Calculated properties

With r²SCAN, we obtain for a Zn atom (bonded to 4 O; 2.89 Å from the defect) at an O vacancy holding one H (charge -1; as H on metal; the missing O was bonded to 3 In; nearest metals In at 1.9 Å, In at 1.9 Å, In at 2.0 Å, Zn at 2.9 Å and Ga at 3.5 Å) in amorphous InGaZnO4 (cooled at 3 K/ps) (remark: such values missed their lab check; a learned potential made the glass; metals trap two of the electrons, and in HSE06 such forms are almost never as stable as charge +1; includes a lasting rearrangement of the glass) a C_Q(⁶⁷Zn) of 18.9 MHz and an electric field gradient asymmetry parameter of 0.73.